First-principles data

Q: What does r2SCAN+rVV10//rev-vdW-DF2 give for the reaction H2O2* → 2 OH* on Ir(111) precovered with 1.9 hfac per nm² (1.61 nm² cell, hfac: hexafluoroacetylacetonate) (remark: not checked against measurements; an adsorbed state may be short-lived; the layer rearranges into a higher form than its reference, and a lower one may exist)?
A: The reaction energy at infinite separation of the adsorbed species is -2.50 eV.

Q: What does r2SCAN+rVV10//rev-vdW-DF2 give for the dissociation step *Hf(NH3)F4 → *HfF4 + *NH3 on the (100) facet of HfN terminated by both Hf and N (remark: this method puts whole depositions too far uphill)?
A: The reaction energy at infinite separation of the adsorbed species is 0.06 eV.

Q: What does r2SCAN+rVV10//rev-vdW-DF2 give for the reaction Ni(C2H5)Cl* → NiCl* + C2H5* on Al-terminated NiAl(100) (remark: this method puts whole depositions too far uphill)?
A: The reaction energy at infinite separation of the adsorbed species is -0.04 eV.

Q: What does rev-vdW-DF2 give for CHCHCCH(O)CH2CH2CCH* + O* -> CHCHCCH(O)CH2CH2CC* + OH* on Rh (100) (remark: not checked against measurements)?
A: The reaction energy at infinite separation of the adsorbed species is -0.06 eV.

Q: What does rev-vdW-DF2 give for the reaction Ti(CH3)2Cp2* + H* → Ti(CH3)2(Cp)* + CpH* on Si/Ti-terminated C54-TiSi2(131) (axes a < b < c) (remark: this method puts whole depositions too far uphill)?
A: The reaction energy at infinite separation of the adsorbed species is -1.42 eV.

Task: estimate the RPBE//r2SCAN+rVV10 result for the etch step (*Si)2SiI2 + I(g) → (*Si)SiI3 + *Si• (I• breaking the Si-Si back bond; once the site has reacted with 1 HI) on Si(100)-(2×1):H with one H on each dimer atom (cell area 1.18 nm²) (remark: not checked against measurements; its electronic state is in doubt; without the halogen atom's spin-orbit coupling).
Answer: energy of reaction, separated reactants to product -0.38 eV

Task: estimate the HSE06-D3(BJ)//r2SCAN+rVV10 result for the reaction O-H* + O-POCl2* → (O)2POCl* + HCl (later ligand exchange; following O-H* + POCl3 → O-POCl2* + HCl; the grafted P is bonded to one O of the surface) on OH-covered a-SiO2 with 4.1 OH nm⁻² (surface supercell of 1.45 nm²) (remark: not checked against measurements; one patch of a glass that a learned potential made).
Answer: energy of reaction to the separated products 0.31 eV, reaction energy to separated products at the most favorable site found 0.20 eV, ΔEr to the adsorbed product state, prior to desorption 0.04 eV and desorption energy E_des (gaseous product) 0.27 eV

Task: estimate the optB88-vdW//rev-vdW-DF2 result for cyclo[CH2CH2CH2CH2CH2CH2CHCH]* → cyclo[CH2CH2CH2CHCH2CH2CHCH]* + H* on the Al/Cu-terminated η2-CuAl(001) surface (axes b < c < a) (remark: not checked against measurements).
Answer: reaction energy at infinite separation of the adsorbed species 0.36 eV